Simulation summary

K2LaTa5O15 (space group P4/mbm) by r2SCAN => energy separation between the two highest valence bands 0.00 eV
AgGaP2Se6 (space group Pbca, #61) by r²SCAN+rVV10 shifted to the HSE06 gap => static index of refraction (electronic only) 2.63, high-frequency dielectric constant 6.93, index of refraction at 589 nm 2.87, optical anisotropy Δn in the long-wavelength limit 0.220, double refraction for 589 nm light 0.301, direct absorption edge (α = 1 μm⁻¹) 2.73 eV
NbRh3 intermetallic (space group P6_3/mmc, #194) by r2SCAN => niobium 4d density of states at the Fermi energy per eV per niobium atom 0.33, rhodium 4d density of states at the Fermi energy per eV per rhodium atom 0.61
Y2PdAl3 (space group P63/mmc) by r2SCAN => hyperbolic window width 0.00 eV, average interband ε₂ between 800 and 2500 nm 35